Calculated properties

At the BEEF-vdW level, Fe3N2 (I4/mmm) (+1.5% uniaxial strain along [100], other dimensions held) (remark: not the ground state) shows a magnetic moment per atom of 0.00 μB/atom.

According to TM, Cu₄IrTa (F4̄3m) has a DOS near E_F (about ±0.2 eV) of 0.234 states/eV per atom.